DFT results

- SbBPAs (space group R3m, #160): LDA enthalpy of formation -0.01 eV atom⁻¹
- HfSSe (space group P-3m1): SCAN (remark: doubtful: it includes the strain energy of another functional's geometry) enthalpy of formation -1.62 eV atom⁻¹
- Pb3VPO8 (space group R3m, #160): r2SCAN (remark: doubtful: it includes the strain energy of another functional's geometry) enthalpy of formation -2.11 eV atom⁻¹
- Cu3Sb2 (space group Pn-3m, #224): PBEsol enthalpy of formation 0.29 eV atom⁻¹
- PdCoGaAl (space group P4mm, #99): SevenNet-l3i5 (machine-learned potential) enthalpy of formation -0.60 eV atom⁻¹
- Ba2FeSnO6 (space group P4/mmm, #123): PBEsol enthalpy of formation -2.13 eV atom⁻¹
- Ag3AlO3 (space group R32, #155): WC enthalpy of formation -0.82 eV atom⁻¹
- WSeO6 (space group P4/mmm, #123): PBE enthalpy of formation -1.00 eV atom⁻¹
- Zn2SiO4 (space group Pbam): SevenNet-l3i5 (machine-learned potential) enthalpy of formation -1.85 eV atom⁻¹ [experiment: Zn2SiO4 (willemite, R-3): formation enthalpy = -1645 kJ/mol, or -2.4352 eV/atom (298 K)]
- Sn3TiS4Se4 (space group P3m1): PBE+D3(BJ) enthalpy of formation -0.63 eV atom⁻¹
- KV4Co3O12 (space group R-3): PBE+U enthalpy of formation -2.02 eV atom⁻¹
- HfZrSn3S5Se5 (space group P3m1, #156): PET-OMat-S+D3(BJ) (machine-learned potential) enthalpy of formation -0.89 eV atom⁻¹
- Hf2CoNi2Si4 (space group Imm2): PET-OMat-S (machine-learned potential) enthalpy of formation -0.32 eV atom⁻¹
- WPI (space group P-6m2, #187): LDA (remark: doubtful: it includes the strain energy of another functional's geometry) enthalpy of formation 0.11 eV atom⁻¹
- ordered MnSe0.5Te0.5 (space group R3m, #160), FM state: LAK (remark: doubtful: it includes the strain energy of another functional's geometry) enthalpy of formation -0.71 eV atom⁻¹
- NaAu4Bi2 (space group R-3m): SCAN (remark: doubtful: it includes the strain energy of another functional's geometry) enthalpy of formation -0.05 eV atom⁻¹